Simulation summary

At the r2SCAN level, monoclinic Ba24 Ho1 O60 Sc23 (Pm, no. 6) shows a formation energy of -3.42 eV per atom. At the r2SCAN level, rhombohedral Na1 Nb1 O6 Sr3 (R-3c, no. 167) shows a formation energy of -2.98 eV per atom. According to r2SCAN, tetragonal Gd1 Ru2 Ta1 (P4/mmm, no. 123) has a formation energy of -0.39 eV per atom. At the HSEsol level, monoclinic Cd16 Hg8 Mg8 Se31 Te1 (Cm, no. 8) shows a formation energy of -0.78 eV per atom. According to HSE06+D3, trigonal Bi4 Sr1 Te7 (P-3m1, no. 164) has a formation energy of -0.52 eV per atom. At the r2SCAN+rVV10 level, HfMoO4 (Cmmm) shows a formation energy of -2.90 eV per atom. According to r2SCANh, monoclinic O40 S7 Sn8 Te1 (C2, no. 5) has a formation energy of -1.47 eV per atom. According to HSEsol, tetragonal As4 Mg1 Si2 Zn1 (I-4, no. 82) has a formation energy of -0.32 eV per atom. According to r2SCAN+rVV10, CsAg3Te2 (C2/m) has a formation energy of -0.47 eV per atom. At the r2SCAN level, Cu3Au-type Ag3Au shows a formation energy of -0.06 eV per atom. At the r2SCAN level, kyawthuite (bismuth antimonate) shows a formation energy of -1.08 eV per atom. At the r2SCAN level, tetragonal Rh3 Ti4 (I4/mmm, no. 139) shows a formation energy of -0.72 eV per atom. According to r2SCAN+rVV10, ReSbO6 (P21/m) has a formation energy of -1.55 eV per atom. At the r2SCANh level, tetragonal Ba7 Cu16 Mn1 O16 (I-42m, no. 121) shows a formation energy of -1.44 eV per atom. According to r2SCAN, tetragonal Fe5 Si3 Zr1 (P4/mmm, no. 123) has a formation energy of -0.40 eV per atom. According to r2SCAN+rVV10, monoclinic Cl6 Pb4 S1 (Cm, no. 8) has a formation energy of -1.30 eV per atom.